When HfVGe2 in Imm2 is calculated with DFT (r2SCAN), the density of states within about 0.2 eV of the Fermi level is 0.788 states/eV per atom, the mean Fermi velocity is 2.389 10⁵ m/s, the Drude plasma energy (mean over directions) is 3.002 eV and the resistivity times mean free path, ρλ (mean over directions) is 17.58 10⁻¹⁶ Ω m².
We ran DFT (PBEsol) on TiO in P-62m and found that its resistivity times mean free path, ρλ (along c) is 49.45 10⁻¹⁶ Ω m².
When tetragonal In2GaAl2P5 in I-4m2 (sheared by +2.25% between the [110] and [001] axes) is calculated with hybrid DFT (HSE06), the calculated smallest direct gap is 2.197 eV.
We ran DFT (PBEsol) on monoclinic Cu2ZnIn2Se5 in Cm (in the unit cell of Cu2CdIn2Se5) and found that its lowest optical phonon at the zone centre (negative if imaginary) is 43.26 cm⁻¹.
When orthorhombic Mo3Co in Cmmm is calculated with EAM (force field) (remark: doubtful: it relaxed to a cell whose proportions differ from the given one's by over 8%), the lowest optical phonon at the zone centre (negative if imaginary) is 71.26 cm⁻¹.
When hexagonal VWS2Te2 in P-6m2 is calculated with r2SCAN+rVV10 (remark: without LO-TO splitting), the highest zone-center phonon frequency is 392 cm⁻¹.
When tetragonal RhAl3 in P4/nmm is calculated with hybrid DFT (HSE06) (remark: doubtful: differences from other cells or methods may come from unequal k-meshes, smearings or other settings), the density of states within about 0.2 eV of the Fermi level is 0.340 states/eV per atom.
We ran DFT (PBEsol) on cubic RbTaF6 (rubidium hexafluorotantalate) in Fm-3m and found that its static dielectric constant is 3.5.
We ran hybrid DFT (HSE06) on MnCo3Se4 in P-43m (remark: doubtful) and found that its volume is 24.4 Å³ per atom.
We ran hybrid DFT (HSE06) on tetragonal TiRu4Al3 in I4/mmm and found that its calculated band gap is 0.00 eV.
When orthorhombic Y2Mn2Ga in Cmmm is calculated with TM (remark: doubtful: it includes the strain energy of another functional's geometry), the formation energy is -0.06 eV per atom.
We ran PET-MAD-S 1.6 (machine-learned potential) on Ru2SiP in P4/mmm (remark: without LO-TO splitting) and found that its highest zone-center phonon frequency is 446 cm⁻¹.